Crystal; Symmetry; Method; Highest spin magnetic moment among all atomic sites [μ_B]
NiFeO₂; #12; PBEsol; 3.307
InCoRbF₆; #74; r²SCAN; 2.760
Rb4Ni2O5; P21/c; r²SCAN; 1.730
Ga₄Pt₁₃Gd₆; #229; PBE+U; 6.910